| Formula | Symmetry | Case | Theory | Result |
|---|---|---|---|---|
| Ca2Ir2Al7Cd | #10 | - | PET-MAD-S 1.6 (machine-learned potential) | shear modulus (Hill average) 49.61 GPa; Young's modulus (Hill average) 122.7 GPa; Poisson's ratio (Hill average) 0.236; longitudinal speed of sound in a polycrystal 5.139 km/s; transverse speed of sound in a polycrystal 3.019 km/s; elastic Debye temperature 370.4 K |
| NaNi2In2 | #12 | - | PET-OMat-S (machine-learned potential) | shear modulus (Hill average) 18.07 GPa; Young's modulus (Hill average) 48.47 GPa; Poisson's ratio (Hill average) 0.341; longitudinal speed of sound in a polycrystal 3.524 km/s; transverse speed of sound in a polycrystal 1.729 km/s; elastic Debye temperature 211.8 K |
| LiIrGe2O6 | #146 | - | PBEsol | shear modulus (Hill average) 79.89 GPa; Young's modulus (Hill average) 205.8 GPa; elastic constant C11 306.8 GPa; elastic constant C12 118.1 GPa; elastic constant C13 101.1 GPa; elastic constant C33 222.1 GPa |
| Ta2Sn | #139 | - | PET-OMat-S (machine-learned potential) | shear modulus (Hill average) 80.77 GPa; Young's modulus (Hill average) 207.2 GPa; elastic constant C11 229.7 GPa; elastic constant C12 137.4 GPa; elastic constant C13 105.9 GPa; elastic constant C33 270.8 GPa |
| CsK5P2 | P3m1 | on the lattice of RbK5P2 | r2SCAN | shear modulus (Hill average) 6.74 GPa; Young's modulus (Hill average) 17.88 GPa; elastic constant C11 27.54 GPa; elastic constant C12 15.20 GPa; elastic constant C13 7.62 GPa |
| La3Ag2NiSn3 | #189 | - | MACE-MPA-0 (machine-learned potential) | shear modulus (Hill average) 26.81 GPa; Young's modulus (Hill average) 70.22 GPa; elastic constant C11 90.38 GPa; elastic constant C12 43.23 GPa; elastic constant C13 50.02 GPa; elastic constant C33 86.37 GPa |
| Pd2CdAuZn | #63 | - | PET-OMat-S (machine-learned potential) | shear modulus (Hill average) 33.71 GPa; Young's modulus (Hill average) 92.14 GPa; Poisson's ratio (Hill average) 0.367; longitudinal speed of sound in a polycrystal 3.682 km/s; transverse speed of sound in a polycrystal 1.689 km/s; elastic Debye temperature 222.5 K |
| ZnN | #216 | - | SevenNet-0 (machine-learned potential) | shear modulus (Hill average) 31.91 GPa; Young's modulus (Hill average) 88.49 GPa; elastic constant C11 154.8 GPa; elastic constant C12 117.5 GPa; elastic constant C44 45.75 GPa; Poisson's ratio (Hill average) 0.387 |
| Nb4Ru3PtSi8 | #121 | - | PET-OMat-S (machine-learned potential) | shear modulus (Hill average) 95.09 GPa; Young's modulus (Hill average) 237.5 GPa; elastic constant C11 320.9 GPa; elastic constant C12 53.98 GPa; elastic constant C13 101.7 GPa; elastic constant C33 262.9 GPa |
| ordered WS0.5Se1.5 | #156 | - | r2SCAN+D3(BJ) | shear modulus (Hill average) 41.07 GPa; Young's modulus (Hill average) 99.13 GPa; elastic constant C11 217.0 GPa; elastic constant C12 46.09 GPa; elastic constant C13 11.22 GPa |
| TiMoCN | #160 | - | PET-MAD-S 1.6 (machine-learned potential) | shear modulus (Hill average) 127.6 GPa; Young's modulus (Hill average) 332.0 GPa; elastic constant C11 423.6 GPa; elastic constant C12 190.3 GPa; elastic constant C13 207.4 GPa; elastic constant C33 441.2 GPa |
| La2NiAl4Ge2 | #139 | - | PET-OMat-S (machine-learned potential) | shear modulus (Hill average) 50.93 GPa; Young's modulus (Hill average) 123.5 GPa; elastic constant C11 134.0 GPa; elastic constant C12 44.37 GPa; elastic constant C13 32.69 GPa; elastic constant C33 157.9 GPa |